Simulation summary

zinc-blende GaP in F-43m, +1.2% biaxial strain in the (001) plane; GLLB-SC; mean electron mass: 0.32 m_e; vs experiment: GaP (F-43m): electron mass 0.25 m_e (n-type, cyclotron mass, B along [100], pulsed-field cyclotron resonance)
LuBiAl2O6 in P4/mmm, No. 123; DFT (PBE); mean electron mass: 0.33 m_e
LaOH in Fddd, at 3 GPa; r2SCAN+SOC; mean electron mass: 0.55 m_e
ordered Ba0.5Sr0.5HfO3 in P4/mmm, No. 123; DFT (PBEsol); mean electron mass: 0.47 m_e
BiNbO4 in Cmmm, No. 65; DFT (PBE); mean electron mass: 0.58 m_e
GaIn2BN4 in Cm, at 4 GPa; DFT (PBE); mean electron mass: 0.10 m_e
paraelectric SbSI; rev-vdW-DF2; mean electron mass: 0.32 m_e
Y2BiSbO7 in Imma, No. 74, under +3.6% shear between [001] and [010]; DFT (PBE) (remark: doubtful); mean electron mass: 0.73 m_e